First-principles data

A surface Ru atom (bonded to 2 H and 9 Ru, and to N of the adsorbate; 0.1 Å above the adsorbate-free surface's top heavy atom) beside reacted NH2 (turned into NH3 (with H from the slab, on Ru)) on Ru(0001), with a full layer of H in fcc hollows (coverage 0.99 per nm²) was studied in r2SCAN ΔSCF on r2SCAN+rVV10 geometries (remark: other products may be lower), where its Ru 3d5/2 core-level binding energy (CLBE, Fermi-level reference, aligned to one measured peak) equals 279.97 eV, its Ru 3d5/2 CLS relative to the substrate component equals -0.02 eV, its Ru 3d5/2 CLS in the initial-state approximation, relative to the substrate peak equals 0.02 eV and its core-hole screening contribution to the Ru 3d5/2 BE shift relative to the substrate signal equals -0.04 eV.